First-principles data

Crystal & Symmetry & Method & rms vibrational amplitude of oxygen in the c direction at 298 K [Å] & r.m.s. amplitude of thermal vibration of O transverse to the c-axis at T = 298 K [Å] \\
\hline
CaIn$_{2}$TiO$_{6}$ & R3 & r2SCAN & 0.083 & 0.078 \\